Simulation summary

r²SCAN run on Ag2AuIn in I-4m2, tetragonal finished: average interband ε₂ between 800 and 2500 nm = 18
r²SCAN run on F8FrPu2 in C2/m, monoclinic finished: net magnetic moment μ = 0.82 μB/atom
r²SCAN run on Mg4PdY5 in P4/mmm, tetragonal finished: worst-axis ρ0λ = 21.6 ×10⁻¹⁶ Ω m², transport spin polarisation = -5 %
r²SCAN run on tetragonal GdSi2 finished: ΔHf = -0.58 eV atom⁻¹